DFT results

Crystal; Symmetry; Method; Calculated electronic band gap [eV]
NaZrPO5; C2/c; mBJ; 5.28